Cu4Al [P2_13, cubic] (ε_biax = +2% in the (110) plane) was studied in r2SCAN meta-GGA, where its cell volume per atom equals 12.5 Å³ per atom.
CuFe5Se8 [F-43m] was studied in PBEsol+SOC (remark: doubtful), where its N(E) within ~0.4 eV of EF equals 0.727 states/eV per atom, its largest atomic spin magnetic moment equals 1.029 Bohr magnetons and its largest orbital moment magnitude on any atom equals 0.042 Bohr magnetons.
Within r2SCAN meta-GGA, RbGaHf2O6 [P4/mmm] (+4.5% biaxial strain in the (110) plane) (remark: doubtful: two programs disagree under PBEsol) is found to have an E_strain of 53.05 meV per atom.
Within SCAN, CrMoO3 [R-3c, rhombohedral] is found to have a magnetic moment per atom of 0.71 μB/atom.
Within WC, YAgSn [P6_3mc, hexagonal] (+3.6% (0001) biaxial strain, out-of-plane dimension fixed) is found to have a N(E) within ~0.2 eV of EF of 0.180 states/eV per atom.
Within DFT-LDA, Rb2K2SnBi2 [R-3m, rhombohedral] is found to have a N(E) within ~0.2 eV of EF of 1.016 states/eV per atom.
Within r2SCAN meta-GGA, CdRhBr6 [R-3, rhombohedral] is found to have a cell volume per atom of 26.9 Å³ per atom.
CsRbMnCl4Br2 [I-4m2, tetragonal] (at the lattice parameters of CsKMnCl4Br2) was studied in PBEsol+U, where its magnetic moment per atom equals 0.33 μB/atom.
Within PET-MAD-S 1.6 (machine-learned potential), LaAgIn5 [P4/mmm, tetragonal] is found to have a single-crystal elastic constant C44 of 16.66 GPa, a Voigt-Reuss-Hill Poisson ratio ν_VRH of 0.334, a longitudinal wave speed cL in a polycrystal of 3.132 km s⁻¹, a transverse acoustic velocity vT in polycrystalline form of 1.565 km s⁻¹ and a θD from elastic constants of 177.2 K.
Within SCAN+rVV10, HfTi2Mo2N5 [R3m, rhombohedral] (remark: doubtful: it includes the strain energy of another functional's geometry) is found to have a formation energy from the elements of -1.31 eV per atom.
SrB2MnO6 [R-3, rhombohedral] (parallel magnetic moments) was studied in r2SCAN meta-GGA, where its largest atomic spin magnetic moment equals 2.655 Bohr magnetons.
HfCo2Ga [P4/mmm, tetragonal] was studied in PBEsol+DMFT, where its largest persistent d-electron local moment in the paramagnet equals 0.194 Bohr magnetons, its maximum instantaneous local moment of a d shell equals 1.411 Bohr magnetons and its mass enhancement factor equals 1.337.